Computed values

r²SCAN molecular dynamics predicts that the recoil ejection of WCl2 from the surface of clean W(110) + 7.1 Cl/nm² (kick along the outward normal to the group WCl2 as a whole with ligands that it shared with its neighbours, which has 10 W-W and 4 Cl-W bonds to the surface and whose W lies 1.93 Å below the highest atom, 0.85 nm² cell at 0 K, one trajectory after a recoil of 11.87 eV) has a Δz of WCl₂ at 207.97 fs of 3.51 Å and a Δz of WCl₂ at 283.88 fs of 4.01 Å.